Computed values

Task: estimate the one-shot HSE06 on r2SCAN+rVV10 orbitals and geometries result for an isolated slab with 6 metal-atom layers built from bulk P21/c HfO2 in the (001) orientation (with 2 × (O replaced by NH) on each face per 26 Å² cell) (remark: this method missed its lab check; sensitive to the arrangement of H; the k-mesh can miss a band edge).
Answer: IE from the bulk valence band edge (two-face mean) 6.57 eV

Task: estimate the HSE06 on r2SCAN+rVV10 geometries result for an isolated slab with 6 metal-atom layers built from bulk P21/c ZrO2 in the (001) orientation (with 1 × (O added as a peroxide) on each face per 27 Å² cell) (remark: not checked against measurements; the k-mesh can miss a band edge).
Answer: ionisation potential averaged over the two faces 7.88 eV, EA (average of both surfaces) 2.83 eV and calculated band gap (counting any surface states) 5.06 eV

Q: What does r2SCAN+rVV10 give for a polar o-phase (Pca21) Hf0.5Zr0.5O2 (011) film with 8 layers of metal ions and vacuum on both sides (polar axis c, Hf and Zr in alternate planes, with 3 × (O replaced by 2 F) on each face per 37 Å² cell) (remark: the same calculation in HSE06 missed its lab check; the k-mesh can miss a band edge)?
A: The IE from the bulk valence band edge (P⁺ face) is 8.93 eV and the ionization energy from the bulk VBM at the negative polar surface is 10.13 eV.